First-principles data

crystal  system  method  remark  Schottky barrier for electrons ΦBn (P away from the contact) [eV]  n-type Schottky barrier with polarisation pointing towards the interface [eV]  hole injection barrier at the electrode from which the polarization points away [eV]  hole barrier Φh at the interface with positive bound polarization charge [eV]
polar Pca2_1 Hf0.5Zr0.5O2(001) slab between the Ti faces of two TiN(111) electrodes shorted together  8 cation planes thick, ordered alloy, rock-salt TiN strained to fit the film, single domain, polarization counted from cubic fluorite, with Ge in place of all the outermost cations at its top interface, polarized away from the top interface  r2SCAN+rVV10  the same calculation in HSE06 missed its lab check; an interface reacted; the film became distorted at an interface  2.36  0.49  2.28  4.15